First-principles data

gas-phase reaction BF(OH)2 → B(OH)2 + F / a collision-limit estimate on CCSD(T)//PBE0-D3(BJ) (remark: not checked against measurements) / log10 k∞ (s⁻¹), upper bound, 200 °C: -60.3 / log10 k∞ (s⁻¹), upper bound, 300 °C: -46.8 / log10 k∞ (s⁻¹), upper bound, 400 °C: -37.3
gas-phase reaction Si(NHiPr)(NMe2)3 → Si(NMe2)3 + NHiPr / a collision-limit estimate on CCSD(T)//PBE0-D3(BJ) (remark: not checked against measurements) / log10 k∞ (s⁻¹), upper bound, 200 °C: -27.6 / log10 k∞ (s⁻¹), upper bound, 300 °C: -19.0 / log10 k∞ (s⁻¹), upper bound, 400 °C: -13.0
gas-phase reaction Bi(NCO)3 → Bi(NCO)2 + NCO / a collision-limit estimate on ωB97M-V//PBE0-D3(BJ) (remark: not checked against measurements) / log10 k∞ (s⁻¹), upper bound, 200 °C: -12.9 / log10 k∞ (s⁻¹), upper bound, 300 °C: -7.3 / log10 k∞ (s⁻¹), upper bound, 400 °C: -3.4
gas-phase reaction P(OMe)3 → P(OMe)2 + OMe / a collision-limit estimate on CCSD(T)//PBE0-D3(BJ) (remark: not checked against measurements) / log10 k∞ (s⁻¹), upper bound, 200 °C: -23.9 / log10 k∞ (s⁻¹), upper bound, 300 °C: -16.4 / log10 k∞ (s⁻¹), upper bound, 400 °C: -11.1
the gas-phase reaction ZrF4(C2H4) → ZrF4 + C2H4 / a collision-limit estimate on PBE0-D3(BJ) (remark: not checked against measurements; at the collision or kT/h limit) / log10 k∞ (s⁻¹), upper bound, 200 °C: 13.0
the gas-phase reaction GaH2(NHtBu) → GaH2 + NHtBu / a collision-limit estimate on r²SCAN-D4//PBE0-D3(BJ) (remark: not checked against measurements) / log10 k∞ (s⁻¹), upper bound, 200 °C: -19.0 / log10 k∞ (s⁻¹), upper bound, 300 °C: -12.3 / log10 k∞ (s⁻¹), upper bound, 400 °C: -7.7
gas-phase reaction SbMe2(NMe2) → SbMe2 + NMe2 / a collision-limit estimate on ωB97M-V//PBE0-D3(BJ) (remark: not checked against measurements) / log10 k∞ (s⁻¹), upper bound, 200 °C: -4.9 / log10 k∞ (s⁻¹), upper bound, 300 °C: -0.7 / log10 k∞ (s⁻¹), upper bound, 400 °C: 2.2
the gas-phase reaction GeCl3Br → GeCl3 + Br / a collision-limit estimate on r²SCAN-D4//PBE0-D3(BJ) (remark: not checked against measurements) / log10 k∞ (s⁻¹), upper bound, 200 °C: -16.1 / log10 k∞ (s⁻¹), upper bound, 300 °C: -10.4 / log10 k∞ (s⁻¹), upper bound, 400 °C: -6.3
gas-phase reaction GeBr2 → GeBr + Br / a collision-limit estimate on PBE0-D3(BJ) (remark: not checked against measurements) / log10 k∞ (s⁻¹), upper bound, 200 °C: -21.2 / log10 k∞ (s⁻¹), upper bound, 300 °C: -14.7 / log10 k∞ (s⁻¹), upper bound, 400 °C: -10.2
the gas-phase reaction CI2 → CI + I / a collision-limit estimate on ωB97M-V//PBE0-D3(BJ) (remark: not checked against measurements) / log10 k∞ (s⁻¹), upper bound, 200 °C: -4.6 / log10 k∞ (s⁻¹), upper bound, 300 °C: -1.0 / log10 k∞ (s⁻¹), upper bound, 400 °C: 1.5
the gas-phase reaction W(OtBu)5 → W(OtBu)4 + OtBu / a collision-limit estimate on ωB97M(2)//PBE0-D3(BJ) (remark: not checked against measurements) / log10 k∞ (s⁻¹), upper bound, 200 °C: -10.3 / log10 k∞ (s⁻¹), upper bound, 300 °C: -4.8 / log10 k∞ (s⁻¹), upper bound, 400 °C: -1.0
gas-phase reaction Al(NMe2)2(OiPr) → Al(NMe2)2 + OiPr / a collision-limit estimate on PBE0-D3(BJ) (remark: not checked against measurements) / log10 k∞ (s⁻¹), upper bound, 200 °C: -30.9 / log10 k∞ (s⁻¹), upper bound, 300 °C: -22.0 / log10 k∞ (s⁻¹), upper bound, 400 °C: -15.7
the gas-phase reaction AlF3(NHMe2) → AlF3 + HNMe2 / a collision-limit estimate on r²SCAN-D4//PBE0-D3(BJ) (remark: not checked against measurements) / log10 k∞ (s⁻¹), upper bound, 200 °C: -2.8 / log10 k∞ (s⁻¹), upper bound, 300 °C: 0.8 / log10 k∞ (s⁻¹), upper bound, 400 °C: 3.4
gas-phase reaction Sb(nPr)3 → Sb(nPr)2 + nPr / a collision-limit estimate on ωB97M-V//PBE0-D3(BJ) (remark: not checked against measurements) / log10 k∞ (s⁻¹), upper bound, 200 °C: -5.5 / log10 k∞ (s⁻¹), upper bound, 300 °C: -0.9 / log10 k∞ (s⁻¹), upper bound, 400 °C: 2.3
gas-phase reaction Mo(iPr)F5 → MoF5 + iPr / a collision-limit estimate on CCSD(T)//PBE0-D3(BJ) (remark: not checked against measurements) / log10 k∞ (s⁻¹), upper bound, 200 °C: 7.0 / log10 k∞ (s⁻¹), upper bound, 300 °C: 9.3 / log10 k∞ (s⁻¹), upper bound, 400 °C: 10.9
gas-phase reaction [InH2Cl]2 → 2 InH2Cl / a collision-limit estimate on r²SCAN-D4//PBE0-D3(BJ) (remark: not checked against measurements) / log10 k∞ (s⁻¹), upper bound, 200 °C: 3.1 / log10 k∞ (s⁻¹), upper bound, 300 °C: 5.6 / log10 k∞ (s⁻¹), upper bound, 400 °C: 7.4